With LDA, we obtain for In3AlGa2P6 (Cm) (remark: doubtful: it includes the strain energy of another functional's geometry) a formation energy referenced to the Cm phases of InGaP2 and InAlP2 of 0.142 meV per atom.
Calculations on In3Al2GaP6 (Cm) with vdW-DF-C09 (remark: doubtful: it includes the strain energy of another functional's geometry) yield a formation energy referenced to the Cm phases of InGaP2 and InAlP2 of 0.717 meV per atom.